Simulation summary

At the HSE06 on r2SCAN+rVV10 geometries level, HfO2 (polar orthorhombic Pca2₁) doped with Mg on 6.25% of the cation sublattice and charge-balanced by vacancies on 3.12% of O sites ((111) film at +2% biaxial strain, one quasi-random Hf30Mg2O62 cell, lowest unconstrained path found for polarization reversal in 32 formula units) shows a theoretical band gap (at the transition state) of 5.74 eV. According to HSE06 on r2SCAN+rVV10 geometries, anatase TiO2 with 1 V for Ti and 1 N for O in 16 formula units (lowest arrangement found, stress-free, space group Pm) (remark: not checked against measurements) has a theoretical band gap of 3.28 eV. At the HSE06 on r2SCAN+rVV10 geometries level, the nonpolar orthorhombic Pbcn polymorph of HfO2 at cation fractions of 12.5% Y and 6.25% W (stress-free, one quasi-random Hf26Y4W2O64 cell) (remark: not checked against measurements) shows a theoretical band gap (counting any defect levels) of 4.25 eV. At the DFT (LDA) level, the tetragonal polymorph of ZrO2 (P42/nmc) with 6.25% of its cation sites taken by Ca and 6.25% by Mo (stress-free, one quasi-random Zr28Ca2Mo2O64 cell) (remark: not checked against measurements) shows a theoretical band gap (counting any defect levels) of 2.10 eV.